{"formula": "rubidium lanthanum plutonium sulfide Rb₃LaPu₂S₆", "sg": "#12", "xc": "r2SCAN+rVV10", "field gradient Vzz (La) [×10²¹ V/m²]": 7.49, "field gradient's asymmetry (La)": 0.00, "quadrupole coupling size (La) [MHz]": 37.3, "highest NQR line (La) [MHz]": 8.00}
{"formula": "EuAsO₂Cl", "sg": "#11", "xc": "r2SCAN shifted to the HSE06 gap", "refractive index at 589 nm (nearly perpendicular to the bc plane)": 1.97, "refractive index at 589 nm (at 5° from c)": 2.16, "refractive index at 589 nm (along b)": 2.23}